Relaxed structures from a DFT study of these cases:
- a C vacancy with added 2 H near the interface of nitrided SiO2 on the polar faces of 4H-SiC
- a C vacancy near the interface of nitrided SiO2 on the polar faces of 4H-SiC

They can include metastable forms and reference structures, such as a clean host or a free molecule. Learned potentials proposed many of the starting structures, and made any amorphous part.

A periodic cell (C82H5N13O62Si122), relaxed in r2SCAN:
284
Lattice="11.0972 0 0 -0.4268 11.089 0 -0.4669 -0.38 26.8402" pbc="T T T"
C 7.986 0.677 0.547
C 2.027 2.033 0.715
C 3.285 7.262 0.692
C 0.207 7.921 0.684
C 10.129 2.915 0.798
C 6.339 6.488 0.754
N 5.005 1.349 0.926
C 1.214 5.029 0.862
N 8.372 8.759 0.887
N 5.405 9.54 0.868
N 2.449 10.223 0.941
N 10.543 10.945 0.899
N 7.093 3.579 0.973
N 4.194 4.253 0.97
N 9.245 5.795 1.002
Si 9.73 1.11 1.311
Si 5.026 7.826 1.28
Si 1.993 8.523 1.332
Si 10.044 9.262 1.295
Si 7.102 9.982 1.256
Si 1.577 0.298 1.362
Si 6.68 1.875 1.356
Si 3.758 2.559 1.365
Si 0.764 3.303 1.429
Si 8.774 4.108 1.433
Si 5.841 4.748 1.436
Si 2.945 5.484 1.42
Si 8.046 7.048 1.403
Si 4.138 10.731 1.364
Si -0.163 6.22 1.46
C 9.685 1.106 3.217
C 6.709 1.828 3.248
C 4.993 7.744 3.196
C 1.991 8.466 3.227
C 10.123 9.211 3.209
C 7.127 10.003 3.187
C 1.579 0.349 3.252
C 3.713 2.559 3.263
C 0.746 3.301 3.296
C 8.829 4.059 3.3
C 5.855 4.799 3.303
C 2.884 5.529 3.286
C -0.125 6.255 3.309
C 7.979 7.029 3.278
C 4.14 10.705 3.251
Si 8.836 10.46 3.847
Si 6.273 0.112 3.884
Si 3.286 0.837 3.9
Si 0.303 1.571 3.894
Si 8.407 2.324 3.893
Si 5.424 3.061 3.904
Si 2.454 3.796 3.913
Si 10.547 4.528 3.921
Si 7.556 5.3 3.922
Si 4.582 6.034 3.902
Si 1.588 6.747 3.89
Si 9.689 7.51 3.902
Si 6.699 8.271 3.859
Si 3.711 8.977 3.861
Si 0.72 9.71 3.871
C 6.269 0.11 5.789
C 3.288 0.839 5.8
C 0.307 1.567 5.793
C 8.412 2.322 5.786
C 5.429 3.065 5.796
C 2.449 3.796 5.798
C 10.549 4.529 5.801
C 7.557 5.298 5.804
C 4.579 6.036 5.791
C 1.582 6.738 5.766
C 9.689 7.509 5.791
C 6.696 8.259 5.768
C 3.709 8.973 5.766
C 0.726 9.702 5.768
C 8.834 10.455 5.755
Si 1.59 0.322 6.426
Si 9.691 1.083 6.401
Si 6.707 1.833 6.418
Si 3.724 2.566 6.422
Si 0.74 3.297 6.416
Si 8.833 4.055 6.406
Si 5.85 4.798 6.422
Si 2.874 5.527 6.403
Si -0.129 6.266 6.396
Si 7.978 7.026 6.415
Si 4.994 7.76 6.411
Si 2.002 8.457 6.379
Si 10.116 9.234 6.407
Si 7.127 9.976 6.407
Si 4.132 10.694 6.431
C 1.988 8.407 8.233
C 1.6 0.299 8.331
C 9.694 1.085 8.283
C 6.708 1.846 8.307
C 3.729 2.57 8.309
C 0.746 3.294 8.304
C 8.828 4.067 8.28
C 5.847 4.804 8.313
C 2.879 5.519 8.283
C -0.141 6.266 8.272
C 7.979 7.03 8.31
C 4.994 7.762 8.304
C 10.116 9.245 8.305
C 7.128 9.982 8.305
C 4.127 10.69 8.338
Si 7.988 0.621 8.938
Si 2.041 2.02 8.921
Si 10.096 2.821 8.875
Si 7.135 3.583 8.938
Si 4.144 4.301 8.95
Si 1.165 5.065 8.886
Si 9.262 5.787 8.927
Si 6.269 6.536 8.941
Si 3.287 7.236 8.921
Si 0.277 7.982 8.913
Si 8.41 8.762 8.938
Si 5.42 9.485 8.949
Si -0.111 -0.122 8.958
Si 5.004 1.349 8.95
Si 2.422 10.053 8.992
C 10.09 2.851 10.729
C 7.983 0.658 10.842
C 5.078 1.481 10.845
C 2.057 2.038 10.796
C 7.164 3.645 10.836
C 1.165 5.109 10.752
C 9.268 5.817 10.832
C 6.266 6.569 10.839
C 3.277 7.277 10.828
C 0.233 8.008 10.822
C 8.408 8.794 10.835
H 3.024 10.777 10.801
C -0.148 -0.07 10.867
C 4.144 4.342 10.861
C 5.421 9.514 10.854
Si 0.733 3.343 11.177
Si 1.938 8.536 11.325
Si 8.876 4.096 11.449
Si 7.984 7.064 11.438
Si 9.684 1.173 11.457
Si 6.746 1.943 11.46
Si 3.721 2.623 11.49
Si 5.865 4.848 11.482
Si 2.842 5.561 11.483
Si -0.13 6.288 11.479
Si 4.969 7.779 11.486
Si 10.107 9.293 11.477
Si 7.13 10.02 11.465
Si 4.309 10.883 11.5
H 1.709 10.262 11.592
Si 1.438 0.504 11.702
C 0.726 3.359 12.906
C 6.693 1.928 13.333
C 7.992 7.091 13.304
C 1.964 8.553 13.295
C 9.714 1.214 13.362
C 3.685 2.653 13.4
C 8.902 4.092 13.374
C 5.899 4.867 13.4
C 2.821 5.544 13.42
C -0.132 6.298 13.432
C 4.958 7.758 13.405
C 10.108 9.346 13.388
C 7.108 10.043 13.355
C 4.136 10.772 13.367
C 1.539 0.504 13.633
Si 2.206 3.788 13.909
Si -0.377 4.445 13.914
Si 7.656 5.368 13.933
Si 3.668 9.024 13.891
Si 6.265 0.203 13.974
Si 0.325 1.914 13.991
Si 8.406 2.403 13.957
Si 5.424 3.167 14.009
Si 1.567 6.788 14.049
Si 9.671 7.62 13.959
Si 6.688 8.294 13.973
Si 8.803 10.589 13.96
Si 3.323 0.94 14.05
Si 4.544 6 14.057
Si 0.711 9.781 14.08
C 0.719 3.4 15.231
H 6.692 8.278 15.454
O 3.467 8.981 15.517
O 8.4 2.23 15.598
O 7.938 5.493 15.55
O 8.563 10.769 15.599
N 6.315 0.446 15.716
O 3.654 1.004 15.669
O 4.54 5.709 15.701
N 9.498 7.813 15.673
N 5.385 3.14 15.77
N 1.631 6.832 15.84
N 0.736 9.449 15.821
Si 7.939 0.787 16.219
Si 5.075 1.503 16.32
H 0.702 3.4 16.32
Si 2.137 8.466 16.287
Si 8.979 6.359 16.438
Si 5.008 4.531 16.743
O 10.35 5.484 16.699
Si -0.621 8.805 16.703
Si 0.614 6.286 17.163
O 6.125 5.205 17.716
O 0.04 7.713 17.723
O 7.935 0.889 17.798
O 3.918 3.961 17.847
O 8.227 6.81 17.766
O 2.615 8.444 17.81
O 9.766 9.719 17.835
O 4.93 1.555 17.937
Si 6.88 6.373 18.533
O 1.164 5.675 18.587
O 5.958 7.695 18.7
O 0.286 0.676 18.842
Si 4.007 2.621 18.773
O 2.529 2.008 18.984
Si 10.018 10.491 19.228
Si 7.631 0.399 19.299
Si 2.476 8.869 19.35
O 6.036 10.357 19.339
O 2.076 10.436 19.36
Si 1.732 0.756 19.578
O 9.013 -0.229 19.811
Si 5.54 8.854 19.753
O 7.443 5.814 19.934
Si 0.691 6.385 20.013
O 3.949 8.797 20
O 10.149 6.221 20.11
O 1.441 7.845 20.079
O 7.415 1.747 20.159
O 4.638 2.839 20.235
O -0.365 9.814 20.557
Si 8.812 5.529 20.752
O 8.934 3.902 20.88
O 1.431 0.865 21.181
O 6.231 8.45 21.15
Si 7.929 2.717 21.363
O 1.201 5.659 21.377
Si 5.138 2.619 21.754
Si 0.219 10.671 21.831
O 6.558 3.385 21.933
O 5.442 1.07 22.151
O 8.574 6.156 22.213
O 7.595 10.427 22.168
O 8.667 1.836 22.51
Si 6.607 9.205 22.513
O 10.532 0.035 22.776
O 3.99 3.106 22.764
O 1.27 9.895 22.792
Si 8.978 0.324 23.008
Si 1.296 5.774 22.984
O 5.306 9.804 23.252
O 2.348 6.913 23.44
Si 5.28 0.235 23.531
O 1.833 4.362 23.53
Si 7.728 6.609 23.492
O 7.337 8.163 23.465
O 6.395 5.703 23.659
O -0.099 6.11 23.721
O 3.718 0.223 23.866
Si 3.18 3.653 24.04
Si 2.041 10.347 24.153
O 8.628 0.001 24.574
O 4.591 7.308 24.698
O 6.141 0.859 24.775
O 4.194 4.675 24.78
Si 5.297 5.851 24.827
O 8.637 6.515 24.805
Si 2.992 7.512 24.788
O 2.579 9.049 24.926
O 1.506 0.116 25.119
O 2.639 2.528 25.07
Si 10.128 6.031 25.085
O -0.058 2.138 25.207
O 8.265 2.354 25.352
Si 7.6 0.85 25.515
O 9.984 4.449 25.453
Si 1.421 1.635 25.68
Si 9.733 2.893 25.821
O 2.522 6.687 26.113
O -0.286 7.122 26.112
O 6.133 5.841 26.204
H 0.79 4.65 26.611

A periodic cell (C82H5N13O62Si122, charge +1, net moment 1 μB), relaxed in r2SCAN:
284
Lattice="11.0972 0 0 -0.4268 11.089 0 -0.4669 -0.38 26.8402" pbc="T T T"
C 7.982 0.694 0.541
C 2.022 2.051 0.709
C 6.338 6.505 0.749
C 3.282 7.279 0.686
C 0.204 7.939 0.678
C 10.125 2.931 0.792
N 5.002 1.368 0.918
C 1.212 5.048 0.856
N 8.37 8.776 0.881
N 5.402 9.557 0.86
N 2.446 10.241 0.935
N 10.539 10.962 0.892
N 7.091 3.598 0.968
N 4.192 4.274 0.966
N 9.243 5.814 1.001
Si 7.1 9.999 1.242
Si 1.572 0.316 1.347
Si 9.724 1.127 1.298
Si 6.678 1.894 1.342
Si 5.025 7.843 1.266
Si 1.99 8.541 1.319
Si 10.041 9.279 1.283
Si 4.136 10.749 1.347
Si 3.754 2.579 1.35
Si 0.76 3.322 1.416
Si 8.772 4.126 1.423
Si 5.839 4.767 1.427
Si 2.943 5.503 1.412
Si 8.044 7.066 1.395
Si -0.164 6.239 1.452
C 1.574 0.368 3.241
C 9.679 1.124 3.208
C 6.707 1.848 3.238
C 4.992 7.762 3.188
C 1.988 8.484 3.219
C 10.119 9.228 3.201
C 7.126 10.018 3.178
C 4.14 10.724 3.24
C 3.711 2.581 3.252
C 0.743 3.324 3.287
C 8.827 4.077 3.295
C 5.853 4.818 3.299
C 2.882 5.549 3.283
C -0.127 6.274 3.306
C 7.976 7.047 3.275
Si 6.696 8.288 3.849
Si 3.709 8.994 3.841
Si 8.833 10.477 3.835
Si 6.276 0.131 3.862
Si 3.284 0.86 3.874
Si 0.295 1.595 3.871
Si 8.404 2.343 3.881
Si 5.423 3.08 3.891
Si 2.451 3.816 3.902
Si 10.543 4.548 3.912
Si 7.553 5.318 3.914
Si 4.58 6.053 3.893
Si 1.585 6.766 3.88
Si 9.686 7.527 3.894
Si 0.715 9.728 3.852
C 6.279 0.131 5.769
C 3.288 0.864 5.776
C 0.295 1.597 5.77
C 8.411 2.34 5.782
C 5.429 3.084 5.789
C 2.446 3.819 5.793
C 10.545 4.552 5.797
C 7.555 5.315 5.802
C 4.576 6.054 5.79
C 1.579 6.758 5.765
C 9.685 7.526 5.788
C 6.691 8.274 5.767
C 3.708 8.992 5.754
C 0.72 9.723 5.754
C 8.832 10.47 5.752
Si 1.576 0.36 6.364
Si 9.688 1.099 6.387
Si 6.707 1.852 6.407
Si 3.725 2.589 6.404
Si 0.735 3.321 6.401
Si 8.831 4.073 6.399
Si 5.849 4.817 6.414
Si 2.872 5.549 6.399
Si -0.133 6.286 6.392
Si 7.975 7.042 6.409
Si 4.99 7.777 6.403
Si 1.996 8.475 6.354
Si 10.113 9.248 6.396
Si 7.125 9.99 6.396
Si 4.146 10.722 6.372
C 1.985 8.452 8.229
C 1.584 0.351 8.263
C 9.697 1.094 8.28
C 6.709 1.858 8.307
C 3.731 2.594 8.298
C 0.74 3.317 8.294
C 8.827 4.08 8.279
C 5.844 4.82 8.312
C 2.873 5.55 8.289
C -0.14 6.289 8.277
C 7.975 7.042 8.312
C 4.984 7.779 8.31
C 10.114 9.254 8.304
C 7.12 9.993 8.306
C 4.148 10.727 8.283
Si 2.433 10.168 8.758
Si -0.105 -0.117 8.931
Si 7.99 0.627 8.933
Si 5.003 1.369 8.932
Si 2.04 2.058 8.894
Si 10.095 2.831 8.867
Si 7.131 3.594 8.934
Si 4.141 4.325 8.945
Si 1.159 5.082 8.884
Si 9.26 5.798 8.927
Si 6.264 6.549 8.942
Si 3.275 7.272 8.929
Si 0.279 8.002 8.918
Si 8.404 8.771 8.936
Si 5.409 9.5 8.937
H 2.309 9.792 10.243
C 10.091 2.838 10.724
C 8.002 0.644 10.841
C 5.035 1.434 10.84
C 2.059 2.047 10.773
C 7.145 3.625 10.835
C 1.159 5.103 10.754
C 9.256 5.805 10.836
C 6.255 6.573 10.844
C 0.23 7.994 10.841
C 8.395 8.794 10.839
C -0.062 -0.108 10.855
C 4.14 4.352 10.862
C 3.249 7.305 10.854
C 5.357 9.525 10.858
Si 0.73 3.336 11.169
Si 8.867 4.076 11.448
Si 7.977 7.058 11.445
Si 9.724 1.155 11.457
Si 6.739 1.915 11.461
Si 3.714 2.632 11.487
Si 5.862 4.845 11.488
Si 2.829 5.554 11.498
Si -0.142 6.26 11.494
Si 4.957 7.776 11.505
Si 1.882 8.41 11.539
Si 10.107 9.279 11.491
Si 7.114 10.022 11.476
H 2.678 10.914 11.458
Si 4.27 10.874 11.576
Si 1.538 0.477 11.663
C 0.737 3.334 12.897
C 6.697 1.902 13.334
C 7.995 7.072 13.31
C 9.734 1.183 13.354
C 3.694 2.628 13.398
C 8.905 4.065 13.369
C 5.903 4.849 13.402
C 2.822 5.52 13.436
C 4.96 7.74 13.423
C 1.96 8.499 13.401
C 10.114 9.322 13.399
C 7.113 10.024 13.363
C 4.164 10.743 13.428
C -0.13 6.266 13.451
C 1.589 0.442 13.588
Si 2.214 3.757 13.912
Si -0.375 4.404 13.918
Si 7.661 5.346 13.94
Si 6.288 0.185 14.008
Si 0.347 1.872 13.959
Si 8.418 2.378 13.953
Si 5.435 3.15 14.018
Si 9.671 7.593 13.977
Si 6.696 8.274 13.987
Si 3.685 8.996 13.954
Si 8.811 10.565 13.969
Si 3.349 0.921 14.077
Si 4.55 5.977 14.071
Si 1.561 6.733 14.117
Si 0.708 9.749 14.116
C 0.734 3.341 15.224
H 6.699 8.265 15.467
O 8.421 2.211 15.591
O 7.948 5.465 15.552
O 3.473 8.955 15.571
O 8.572 10.754 15.602
N 6.333 0.44 15.738
O 3.662 1.001 15.691
O 4.545 5.696 15.707
N 9.499 7.787 15.685
N 5.396 3.13 15.774
N 1.63 6.796 15.886
N 0.731 9.429 15.85
Si 7.959 0.778 16.238
Si 5.09 1.499 16.343
H 0.717 3.323 16.312
Si 2.13 8.438 16.329
Si 8.983 6.329 16.453
O 10.355 5.452 16.709
Si -0.633 8.782 16.731
Si 5.013 4.52 16.757
Si 0.606 6.257 17.207
O 6.126 5.197 17.726
O 0.026 7.689 17.745
O 7.956 0.891 17.812
O 3.912 3.947 17.842
O 8.228 6.787 17.772
O 2.601 8.418 17.847
O 9.746 9.698 17.85
O 4.946 1.556 17.954
Si 6.879 6.367 18.548
O 1.16 5.655 18.623
O 5.964 7.695 18.698
O 0.299 0.649 18.829
Si 4.007 2.617 18.786
O 2.534 1.991 18.984
Si 10.019 10.48 19.24
Si 7.637 0.401 19.316
O 6.045 10.355 19.339
Si 2.481 8.856 19.388
O 2.089 10.424 19.385
Si 1.735 0.742 19.585
O 9.021 -0.222 19.828
Si 5.55 8.851 19.759
O 7.44 5.814 19.948
Si 0.688 6.375 20.047
O 3.961 8.785 20.016
O 10.146 6.224 20.127
O 1.443 7.832 20.11
O 7.415 1.752 20.166
O 4.635 2.856 20.242
O -0.363 9.803 20.564
Si 8.809 5.533 20.77
O 8.933 3.906 20.893
O 1.419 0.863 21.182
O 6.25 8.448 21.151
Si 7.928 2.721 21.374
O 1.199 5.638 21.398
Si 5.134 2.631 21.763
Si 0.216 10.666 21.837
O 6.557 3.389 21.943
O 5.429 1.079 22.149
O 8.572 6.169 22.225
O 7.583 10.44 22.173
O 8.67 1.841 22.517
Si 6.603 9.211 22.516
O 10.527 0.027 22.78
O 3.983 3.124 22.767
O 1.271 9.895 22.796
Si 8.976 0.327 23.012
Si 1.295 5.777 23.002
O 5.291 9.807 23.239
O 2.35 6.92 23.44
Si 5.271 0.238 23.525
Si 7.723 6.623 23.5
O 7.33 8.177 23.478
O 1.827 4.372 23.567
O 6.391 5.714 23.66
O -0.102 6.127 23.726
O 3.713 0.231 23.871
Si 3.182 3.662 24.051
Si 2.037 10.353 24.157
O 8.63 0.008 24.58
O 4.589 7.318 24.71
O 6.138 0.861 24.768
O 4.198 4.68 24.793
Si 5.296 5.86 24.828
O 8.629 6.53 24.816
Si 2.991 7.522 24.787
O 2.575 9.057 24.935
O 1.499 0.123 25.122
O 2.647 2.529 25.077
Si 10.121 6.046 25.085
O -0.06 2.152 25.201
O 8.26 2.366 25.348
Si 7.596 0.861 25.506
O 9.98 4.463 25.455
Si 1.418 1.646 25.671
Si 9.728 2.906 25.81
O 2.515 6.694 26.112
O -0.289 7.137 26.112
O 6.139 5.852 26.203
H 0.788 4.672 26.606

A periodic cell (C82H5N13O62Si122, charge +1, net moment 1 μB), relaxed in r2SCAN:
284
Lattice="11.0972 0 0 -0.4268 11.089 0 -0.4669 -0.38 26.8402" pbc="T T T"
C 7.995 0.707 0.54
C 2.035 2.064 0.712
C 3.296 7.293 0.689
C 0.218 7.953 0.683
C 10.139 2.944 0.794
C 6.352 6.52 0.751
N 5.016 1.385 0.918
C 1.226 5.063 0.862
N 8.387 8.789 0.881
N 5.417 9.571 0.859
N 2.46 10.255 0.937
N 10.553 10.975 0.894
N 7.106 3.616 0.967
N 4.204 4.291 0.969
N 9.261 5.829 1.006
Si 7.116 10.012 1.24
Si 1.586 0.329 1.35
Si 9.738 1.14 1.299
Si 6.692 1.91 1.339
Si 5.039 7.857 1.267
Si 2.004 8.556 1.321
Si 10.056 9.293 1.286
Si 4.151 10.764 1.347
Si 3.767 2.595 1.35
Si 0.773 3.337 1.418
Si 8.788 4.141 1.424
Si 5.853 4.783 1.429
Si 2.955 5.52 1.419
Si 8.06 7.081 1.396
Si -0.147 6.255 1.46
C 1.588 0.383 3.244
C 9.695 1.138 3.209
C 6.724 1.866 3.233
C 5.006 7.776 3.19
C 2.003 8.501 3.223
C 10.137 9.242 3.206
C 7.145 10.031 3.174
C 4.157 10.739 3.239
C 3.725 2.599 3.252
C 0.757 3.339 3.29
C 8.843 4.094 3.297
C 5.867 4.834 3.3
C 2.894 5.568 3.291
C -0.109 6.292 3.316
C 7.992 7.062 3.277
Si 6.71 8.302 3.849
Si 3.723 9.009 3.843
Si 8.851 10.491 3.835
Si 6.299 0.148 3.851
Si 3.299 0.878 3.871
Si 0.311 1.61 3.873
Si 8.421 2.358 3.88
Si 5.438 3.095 3.889
Si 2.465 3.834 3.905
Si 10.559 4.565 3.917
Si 7.568 5.333 3.916
Si 4.594 6.068 3.897
Si 1.602 6.789 3.896
Si 9.701 7.543 3.9
Si 0.732 9.742 3.859
C 6.311 0.149 5.747
C 3.306 0.882 5.768
C 0.313 1.613 5.772
C 8.432 2.356 5.779
C 5.445 3.098 5.785
C 2.459 3.84 5.796
C 10.562 4.572 5.803
C 7.569 5.328 5.803
C 4.59 6.068 5.792
C 1.597 6.791 5.792
C 9.699 7.541 5.794
C 6.705 8.287 5.767
C 3.725 9.009 5.756
C 0.738 9.74 5.765
C 8.853 10.483 5.751
Si 4.183 10.745 6.341
Si 1.595 0.379 6.365
Si 9.706 1.112 6.387
Si 6.728 1.867 6.396
Si 3.739 2.607 6.399
Si 0.749 3.339 6.404
Si 8.846 4.088 6.4
Si 5.862 4.829 6.414
Si 2.886 5.568 6.41
Si -0.118 6.306 6.405
Si 7.988 7.054 6.412
Si 5.004 7.789 6.405
Si 2.018 8.512 6.387
Si 10.13 9.261 6.404
Si 7.145 10.004 6.389
C 4.207 10.755 8.216
C 1.605 0.37 8.267
C 9.714 1.101 8.279
C 6.731 1.872 8.295
C 3.742 2.611 8.29
C 0.75 3.333 8.297
C 8.84 4.091 8.28
C 5.854 4.829 8.312
C 2.881 5.571 8.302
C -0.124 6.309 8.291
C 7.986 7.05 8.315
C 4.994 7.788 8.311
C 2.013 8.512 8.306
C 10.131 9.263 8.314
C 7.143 10.001 8.296
Si 2.512 10.248 8.752
Si -0.089 -0.11 8.939
Si 8.004 0.634 8.926
Si 5.024 1.385 8.904
Si 2.049 2.076 8.891
Si 10.103 2.838 8.868
Si 7.142 3.603 8.93
Si 4.149 4.338 8.947
Si 1.167 5.093 8.894
Si 9.27 5.807 8.932
Si 6.273 6.556 8.943
Si 0.293 8.02 8.949
Si 8.417 8.777 8.938
Si 5.432 9.51 8.918
Si 3.287 7.291 8.953
H 2.888 10.416 10.248
C 10.085 2.83 10.724
C 7.996 0.638 10.832
C 5.02 1.419 10.813
C 2.059 2.033 10.767
C 7.136 3.613 10.831
C 1.155 5.093 10.765
C 9.245 5.791 10.841
C 6.249 6.566 10.846
C 8.391 8.786 10.84
C 5.368 9.517 10.837
C -0.073 -0.112 10.862
C 4.135 4.347 10.864
C 3.24 7.316 10.877
C 0.213 7.971 10.868
Si 0.725 3.32 11.172
Si 6.722 1.896 11.447
Si 8.855 4.06 11.448
Si 7.97 7.05 11.449
Si 9.713 1.144 11.454
Si 3.708 2.614 11.477
Si 5.857 4.835 11.488
Si 2.824 5.541 11.512
Si -0.161 6.235 11.508
Si 4.959 7.778 11.508
Si 10.091 9.27 11.501
H 1.799 9.925 11.47
Si 7.104 10.014 11.463
Si 4.207 10.841 11.497
Si 1.847 8.351 11.609
Si 1.538 0.455 11.662
C 0.723 3.31 12.9
C 6.672 1.883 13.317
C 7.981 7.056 13.315
C 7.092 10.008 13.349
C 9.713 1.164 13.352
C 3.68 2.605 13.386
C 8.887 4.043 13.369
C 5.892 4.832 13.401
C 2.81 5.496 13.449
C 4.949 7.726 13.426
C 10.096 9.303 13.41
C 4.108 10.708 13.37
C -0.147 6.236 13.466
C 1.931 8.439 13.452
C 1.564 0.414 13.589
Si 8.392 2.354 13.945
Si 2.202 3.728 13.912
Si -0.393 4.375 13.923
Si 7.649 5.327 13.942
Si 6.248 0.161 13.968
Si 3.323 0.894 14.049
Si 0.328 1.845 13.959
Si 5.416 3.13 14.009
Si 9.656 7.571 13.987
Si 6.683 8.262 13.987
Si 3.661 8.967 13.957
Si 8.787 10.548 13.966
Si 4.541 5.959 14.073
Si 1.543 6.693 14.149
Si 0.687 9.722 14.139
C 0.718 3.312 15.226
H 6.693 8.262 15.467
O 8.383 2.184 15.582
O 7.939 5.444 15.554
O 3.462 8.946 15.578
O 8.54 10.73 15.598
N 6.293 0.412 15.705
O 3.639 0.975 15.663
O 4.544 5.684 15.71
N 9.49 7.764 15.695
N 5.375 3.11 15.765
N 1.619 6.769 15.911
N 0.717 9.409 15.871
Si 7.916 0.749 16.221
Si 5.06 1.474 16.323
H 0.701 3.293 16.315
Si 2.121 8.418 16.339
Si 8.971 6.307 16.461
O 10.341 5.43 16.728
Si 10.45 8.758 16.746
Si 5.004 4.501 16.755
Si 0.592 6.235 17.227
O 6.114 5.175 17.732
O 7.905 0.863 17.794
O 3.9 3.93 17.837
O 8.209 6.769 17.775
O 0.01 7.667 17.762
O 4.917 1.529 17.935
O 2.594 8.393 17.857
O 9.727 9.677 17.858
O 1.151 5.636 18.641
Si 6.862 6.35 18.555
O 5.944 7.676 18.709
O 0.281 0.635 18.824
Si 3.989 2.595 18.774
O 2.513 1.977 18.966
Si 10.001 10.47 19.241
Si 7.611 0.388 19.307
O 6.023 10.339 19.348
Si 2.466 8.843 19.393
O 2.071 10.409 19.377
Si 1.719 0.729 19.574
O 9.001 -0.224 19.816
Si 5.532 8.835 19.77
O 7.427 5.808 19.958
O 3.943 8.773 20.029
O 10.136 6.214 20.133
Si 0.676 6.365 20.058
O 1.426 7.825 20.12
O 7.396 1.744 20.152
O 4.615 2.825 20.232
O -0.383 9.802 20.571
Si 8.799 5.521 20.773
O 8.922 3.894 20.881
O 1.414 0.859 21.172
O 6.233 8.438 21.162
Si 7.91 2.713 21.359
O 1.191 5.631 21.409
Si 5.12 2.625 21.754
Si 0.207 10.669 21.837
O 6.54 3.391 21.921
O 5.428 1.078 22.155
O 8.574 6.148 22.233
O 7.591 10.424 22.166
O 8.645 1.835 22.508
Si 6.604 9.204 22.52
O 10.525 0.045 22.779
O 3.974 3.128 22.758
O 1.263 9.902 22.799
Si 8.969 0.326 23.005
Si 1.295 5.779 23.011
O 5.303 9.812 23.256
O 2.356 6.919 23.441
Si 5.275 0.242 23.534
Si 7.728 6.615 23.506
O 7.335 8.169 23.477
O 1.824 4.374 23.582
O 6.397 5.707 23.665
O -0.099 6.14 23.734
O 3.715 0.229 23.874
Si 3.185 3.665 24.051
Si 2.036 10.355 24.158
O 8.624 0.009 24.574
O 4.595 7.32 24.706
O 6.14 0.874 24.775
O 4.203 4.681 24.792
Si 5.3 5.862 24.83
O 8.633 6.533 24.823
Si 2.997 7.524 24.787
O 2.574 9.058 24.933
O 1.504 0.127 25.128
O 2.659 2.529 25.077
Si 10.127 6.055 25.094
O -0.049 2.159 25.203
O 8.273 2.372 25.346
Si 7.602 0.871 25.505
O 9.992 4.472 25.46
Si 1.427 1.651 25.674
Si 9.74 2.914 25.812
O 2.527 6.701 26.116
O -0.281 7.148 26.117
O 6.144 5.861 26.205
H 0.802 4.69 26.611
